Computed values

According to harmonic transition-state theory on optB88-vdW//rev-vdW-DF2, the reaction Al(N(CH3)2)* → Al* + N(CH3)2* on Al-terminated NiAl(100) (remark: the same calculation in rev-vdW-DF2 missed its lab check on barriers) has a log10 k_fwd (s⁻¹) at 200 °C of 5.6, a log10 k_fwd (s⁻¹) at 300 °C of 7.0, a log10 k_fwd (s⁻¹) at 400 °C of 7.9 and a base-10 logarithm of the per-site reverse rate constant in s⁻¹ at 300 °C and unit coverages of 2.9.

According to harmonic transition-state theory on r²SCAN+rVV10//rev-vdW-DF2, the reaction CoCp(CO)2* → CoCp(CO)* + CO* on Si-terminated CoSi2(111) precovered with 5.4 CH3 per nm² (slab cell with a surface area of 1.49 nm²) (remark: the same calculation in rev-vdW-DF2 missed its lab check on clean surfaces' barriers; the surface itself rearranges; may be too fast, as any rise to the separated fragments isn't counted) has a log10 k_fwd (s⁻¹) at 200 °C of 10.7, a log10 k_fwd (s⁻¹) at 300 °C of 11.1, a log10 k_fwd (s⁻¹) at 400 °C of 11.4 and a base-10 logarithm of the reaction probability per incident gas molecule at 300 °C, if not blocked by the layer of 0.0.

According to harmonic transition-state theory on optB88-vdW//rev-vdW-DF2, the reaction Al(iPr-amd)I* → Al(iPr-amd)* + I* on Al-terminated Ni2Al3(10-11) (iPr-amd: N,N'-diisopropylacetamidinate) (remark: the same calculation in rev-vdW-DF2 missed its lab check on barriers) has a log10 k_fwd (s⁻¹) at 200 °C of 9.7, a log10 k_fwd (s⁻¹) at 300 °C of 10.8, a log10 k_fwd (s⁻¹) at 400 °C of 11.5 and a base-10 logarithm of the per-site reverse rate constant in s⁻¹ at 300 °C and unit coverages of 10.2.

At the harmonic transition-state theory on r²SCAN+rVV10//rev-vdW-DF2 level, the surface reaction of adsorbed AlH3I with adsorbed Cu, giving adsorbed AlH2I and CuH, on the mixed Al/Cu-terminated (101) face of θ-CuAl2 (remark: the same calculation in rev-vdW-DF2 missed its lab check on barriers) shows a lg(kf/s⁻¹) at 200 °C, site-normalised, unit coverages of 8.9, a lg(kf/s⁻¹) at 300 °C, site-normalised, unit coverages of 9.7, a lg(kf/s⁻¹) at 400 °C, site-normalised, unit coverages of 10.3 and a base-10 logarithm of the per-site reverse rate constant in s⁻¹ at 300 °C and unit coverages of 9.3.

According to harmonic transition-state theory on r²SCAN+rVV10//rev-vdW-DF2, SiH3N(CH3)2* dissociation to SiH2N(CH3)2* and H* on the Ni/Si-terminated NiSi(111) surface at a preadsorbed Cl coverage of 6.9 nm⁻² (slab cell with a surface area of 1.16 nm²) (remark: the same calculation in rev-vdW-DF2 missed its lab check on clean surfaces' barriers; the surface itself rearranges; the layer rearranges into a higher form than its reference, and a lower one may exist; may be too fast, as any rise to the separated fragments isn't counted) has a log10 k_fwd (s⁻¹) at 200 °C of 4.4, a log10 k_fwd (s⁻¹) at 300 °C of 5.6, a log10 k_fwd (s⁻¹) at 400 °C of 6.5 and a base-10 logarithm of the reaction probability per incident gas molecule at 300 °C, if not blocked by the layer of -5.4.

At the harmonic transition-state theory on r²SCAN+rVV10//rev-vdW-DF2 level, the elementary step cyclo[CH(O)CH2CH2CHCHCH2CH2CH]* + O* -> cyclo[C(O)CH2CH2CHCHCH2CH2CH]* + OH* on the Pt(111) surface (remark: the same calculation in rev-vdW-DF2 missed its lab check on barriers) shows a lg(kf/s⁻¹) at 200 °C, site-normalised, unit coverages of -4.5, a lg(kf/s⁻¹) at 300 °C, site-normalised, unit coverages of -1.3, a lg(kf/s⁻¹) at 400 °C, site-normalised, unit coverages of 0.9 and a base-10 logarithm of the per-site reverse rate constant in s⁻¹ at 300 °C and unit coverages of -9.2.

According to harmonic transition-state theory on RPBE//rev-vdW-DF2, the SiH2I2* → SiH2I* + I* elementary reaction on Si-terminated MnP-type RhSi ((011) facet, axes b < a < c) with an F precoverage of 10.1 per nm² (slab cell with a surface area of 1.58 nm²) (remark: the surface itself rearranges; the layer rearranges into a lower form than its reference; the layer has a lower arrangement that the search missed; the barrier may be too high, as the path starts above the reactants' lowest state; counts from the reactant's rearranged layer; the top may be too high, as its layer is in a higher form than the reactant's; may include a further rebuilding of the surface) has a log10 k_fwd (s⁻¹) at 200 °C of -32.6, a log10 k_fwd (s⁻¹) at 300 °C of -24.9 and a log10 k_fwd (s⁻¹) at 400 °C of -19.4.

According to harmonic transition-state theory on optB88-vdW//rev-vdW-DF2, the elementary step (CH3)3CNH2* → CH3C(CH2)(CH3)NH2* + H* on CH2CHCH2-covered Ru(0001) with 2.9 preadsorbed CH2CHCH2 per nm² (slab cell with a surface area of 1.02 nm²) (remark: the same calculation in rev-vdW-DF2 missed its lab check on clean surfaces' barriers; may be too fast, as any rise to the separated fragments isn't counted) has a log10 k_fwd (s⁻¹) at 200 °C of 4.5, a log10 k_fwd (s⁻¹) at 300 °C of 5.8 and a log10 k_fwd (s⁻¹) at 400 °C of 6.8.

At the harmonic transition-state theory on rev-vdW-DF2 level, the reaction Al(C2H5)3* → Al(C2H5)2* + C2H5* on Al-terminated γ-TiAl(110) precovered with 6.6 I per nm² (slab cell with a surface area of 1.37 nm²) (remark: this method missed its lab check on clean surfaces' barriers; the surface itself rearranges; may include a further rebuilding of the surface; only an estimate, as no saddle converged; may be too fast, as any rise to the separated fragments isn't counted) shows a log10 k_fwd (s⁻¹) at 200 °C of -4.5, a log10 k_fwd (s⁻¹) at 300 °C of -1.9, a log10 k_fwd (s⁻¹) at 400 °C of -0.1 and a base-10 logarithm of the reaction probability per incident gas molecule at 300 °C, if not blocked by the layer of -13.7.

According to harmonic transition-state theory on rev-vdW-DF2, CO* elimination from Rh(acac)(CO)2* to Rh(acac)(CO)* on Rh(211) precovered by 5.6 Al per nm² (1.78 nm² cell, acac: acetylacetonate) (remark: this method missed its lab check on clean surfaces' barriers; it may split as it lands; may be too fast, as any rise to the separated fragments isn't counted) has a log10 k_fwd (s⁻¹) at 200 °C of 10.7, a log10 k_fwd (s⁻¹) at 300 °C of 11.0 and a log10 k_fwd (s⁻¹) at 400 °C of 11.3.

At the harmonic transition-state theory on optB88-vdW//rev-vdW-DF2 level, the reaction Mo(CH2CHCH2)Cp(CO)2* → Mo(CH2CHCH2)Cp(CO)* + CO* on Mo(321) precovered with 10.8 O per nm² (slab cell with a surface area of 1.67 nm²) (remark: the same calculation in rev-vdW-DF2 missed its lab check on clean surfaces' barriers; an adsorbed state may be short-lived; it may split as it lands; the barrier may be far too high, as the path may not begin at the reactant's lowest pose; the saddle has no imaginary mode on a rigid slab; may be too fast, as any rise to the separated fragments isn't counted) shows a log10 k_fwd (s⁻¹) at 200 °C of -6.5, a log10 k_fwd (s⁻¹) at 300 °C of -3.7 and a log10 k_fwd (s⁻¹) at 400 °C of -1.7.

At the harmonic transition-state theory on RPBE//rev-vdW-DF2 level, the reaction Ti(CH3CH(CH3)O)3* → Ti(CH3CH(CH3)O)2* + CH3CH(CH3)O* on Si/Ti-terminated C54-TiSi2(131) (axes a < b < c) (remark: the barrier may be too low, as DFT didn't follow the whole path) shows a log10 k_fwd (s⁻¹) at 200 °C of -2.7, a log10 k_fwd (s⁻¹) at 300 °C of -0.1, a log10 k_fwd (s⁻¹) at 400 °C of 1.8 and a base-10 logarithm of the per-site reverse rate constant in s⁻¹ at 300 °C and unit coverages of 1.6.